When Mn₂YSe₄ in Cmcm, #63 is calculated with r²SCAN, the magnetic moment per atom is 1.3 μ_B/atom. When Cu₂AgF₄ in C2/c, #15 is calculated with r²SCAN, the E_form is -1.4 eV/atom. When NdMnGeH in P4/nmm is calculated with r²SCAN, the mean Nd Bader volume is 19.4 Å³, the mean Mn Bader volume is 14.3 Å³, the mean Ge Bader volume is 24.9 Å³ and the mean H Bader volume is 8.2 Å³. We ran r²SCAN on MoV₂Si₆ in C222, #21 and found that its Si–Si nearest-neighbor distance is 2.45 Å, its shortest V–Si bond length is 2.48 Å and its shortest Mo–Si bond length is 2.54 Å. When Au₂AgCa₂ in Immm, #71 is calculated with r²SCAN, the lightness in the CIE L*a*b* color space is 84, the a* value is 1, the CIELAB b* (+ yellow, − blue) is 9 and the metric chroma C*ab is 9. When FeNi₃La₄O₁₂ in P-1, #2 is calculated with r2SCAN+U, the La 5d orbital occupancy per atom is 1.1, the EF-referenced center of mass of the occupied La 5d partial DOS is -3.43 eV, the La 4f orbital occupancy per atom is 0.2, the EF-referenced center of mass of the occupied La 4f partial DOS is -2.55 eV, the Ni 3d orbital occupancy per atom is 8.1 and the EF-referenced center of mass of the occupied Ni 3d partial DOS is -3.79 eV. We ran r²SCAN on NaSr3PtO6 in R-3c and found that its magnetic moment per atom is 0.1 μ_B/atom. We ran r2SCAN+rVV10 on C₁₄H₁₄O₆ in P-1, #2 and found that its C 2p orbital occupancy per atom is 2.6, its centre of gravity of the occupied C 2p states with respect to the top of the valence band is -5.60 eV, its H 1s orbital occupancy per atom is 0.6, its centre of gravity of the occupied H 1s states with respect to the top of the valence band is -5.67 eV, its O 2p orbital occupancy per atom is 4.4 and its centre of gravity of the occupied O 2p states with respect to the top of the valence band is -4.84 eV.